Formula, Symmetry, Case, Theory, Result
Ba1 P1 Ru2 Si1, "I4mm, No. 107", uniaxial strain ∥ [001]: -3%, CHGNet 0.3.0 (machine-learned potential), strain energy per atom 2.145 meV/atom; stress along the uniaxial loading direction (positive for tension) -1.127 GPa
Pb3 S1 Se2, "P-3m1, No. 164", biaxially strained by +1.5% in the (0001) plane, PBEsol, lowest Γ-point phonon frequency excluding acoustic modes (imaginary reported as negative) 36.68 1/cm